Calculated properties

Within r2SCAN meta-GGA, orthorhombic HfAsSe in #71 is found to have an unscreened Drude plasma energy of 1.51 eV, a minimum unscreened plasma energy over polarizations of 0.87 eV, an energy of the lowest-lying plasmon of 20.27 eV, a solar absorptance of an opaque sample of 56 %, a luminous transmittance of a 10 nm thick film of 36 % and a width of the hyperbolic frequency range of 0.59 eV.